First-principles data

[harmonic transition-state theory on optB88-vdW//rev-vdW-DF2] reaction Ru(CH2CHCHCH2)(PhEt)* → Ru(cyclo[C(CH2CH2)CHCHCHCHCH])(CH2CHCHCH2)* + H* on Ru(10-15), PhEt: ethylbenzene (remark: the same calculation in rev-vdW-DF2 missed its lab check on barriers; DFT didn't follow the whole path; further bonds break past the saddle): log10 of the forward rate constant in s⁻¹ (200 °C) = 4.0, log10 of the forward rate constant in s⁻¹ (300 °C) = 5.3, log10 of the forward rate constant in s⁻¹ (400 °C) = 6.3, log10 of the reaction probability per collision from the gas (300 °C) = 0.0